First-principles data

Task: estimate the transition-state theory on RPBE//r2SCAN+rVV10 result for the etch step (*N)2(*NH)SiF + HF(g) → (*N)2SiF2···*NH2 (HF adding across the Si-N back bond (to *NH); biaxially strained by +4%) on (0001) surface of β-Si₃N₄ terminated by NH₂ (6.0 nm⁻²) and NH (6.0 nm⁻²) (1.62 nm² surface cell) (remark: r2SCAN+rVV10 missed its lab check on barriers; a higher saddle may lie on the way).
Answer: log10(k/s⁻¹) for barrier crossing from the adsorbed state at 25 °C -14.3, log10(k/s⁻¹) for barrier crossing from the adsorbed state at 250 °C -2.8 and log10(k/s⁻¹) for barrier crossing from the adsorbed state at 600 °C 3.2

Task: estimate the transition-state theory on HSE06-D3(BJ)//r2SCAN+rVV10 with a ωB97M-V cluster correction result for the etch step (*O)SiF3 + Cl(g) → *O• + SiClF3(g) (Cl• breaking the last Si-O back bond, from the Si side; once the site has reacted with 1 HF) on α-quartz SiO2(0001) with 9.7 F per nm² (1.44 nm² cell) (remark: r2SCAN+rVV10 missed its lab check on barriers; semilocal DFT tends to lower or remove radicals' barriers).
Answer: log10(k/s⁻¹) from the adsorbed state at 25 °C -17.1 and log10(k/s⁻¹) from the adsorbed state at 250 °C -4.6

Q: What does transition-state theory on HSE06-D3(BJ)//r2SCAN+rVV10 give for the etch step (*Ge)GeH(OH)2 + HF(g) + H2O(g) → *GeH + GeHF(OH)2(g) + H2O(g) (HF breaking the last Ge-Ge back bond, with H2O as the proton's relay) on H/Ge(111) at a coverage of one H on every top-layer Ge atom (1.25 nm² surface cell) (remark: r2SCAN+rVV10 missed its lab check on barriers)?
A: The log10(k/s⁻¹) for barrier crossing from the adsorbed state at 25 °C is -16.8, the log10(k/s⁻¹) for barrier crossing from the adsorbed state at 250 °C is -4.0 and the log10(k/s⁻¹) for barrier crossing from the adsorbed state at 600 °C is 2.8.

Q: What does transition-state theory on ωB97M-V//r2SCAN+rVV10 with a CCSD(T) cluster correction give for the etch step (*Si)2(*SiH)SiF + HF(g) + H2O(g) → (*Si)2SiF2 + *SiH2 + H2O(g) (HF breaking the Si-Si dimer bond, with H2O as the proton's relay) on H-terminated Si(100)-(2×1), one H per dimer atom (1.18 nm² surface cell) (remark: r2SCAN+rVV10 missed its lab check on barriers)?
A: The log10(k/s⁻¹) from the adsorbed state at 25 °C is -10.1 and the log10(k/s⁻¹) from the adsorbed state at 250 °C is -0.9.